DFT results

wurtzite-derived zinc antimony nitride was studied in PBE, where its total magnetic moment per atom equals 0.00 Bohr magnetons per atom.
Zr2Cu4Zn (R-3m) was studied in r2SCAN, where its theoretical electronic band gap equals 0.00 eV.
rhombohedral Bi2 Ca1 Te4 (R-3m, No. 166) was studied in HSE06, where its theoretical electronic band gap equals 0.95 eV.
orthorhombic Ga3 Sc1 (Pmmn, No. 59) was studied in r2SCAN, where its total magnetic moment per atom equals 0.00 Bohr magnetons per atom.
CeCu3Os4O12 (Im-3) was studied in r2SCAN+U, where its shear elastic modulus equals 77 GPa and its modulus of elasticity in tension equals 208 GPa.
monoclinic Hf1 K2 S3 (C2/c, No. 15) was studied in G0W0 with the Bethe-Salpeter equation (from r2SCAN), where its lowest direct exciton energy (G0W0+BSE) equals 3.67 eV and its theoretical exciton binding energy included in the optical gap equals 0.53 eV.
Experiment gives Ba2 Bi1 La1 O6 (monoclinic double perovskite, C2/m) an optical gap of 1.77 eV (powder, diffuse reflectance). Within HSE06, cubic Ba2 Bi1 La1 O6 (Fm-3m, No. 225) is found to have a theoretical direct gap Eg^dir of 4.06 eV.
rhombohedral F5 Lu3 S1 Se1 (R3m, No. 160) was studied in G0W0 with the Wannier-Mott model (from r2SCAN) (remark: with the Wannier-Mott model standing in for that equation), where its theoretical optical band gap (G0W0-BSE) equals 4.15 eV.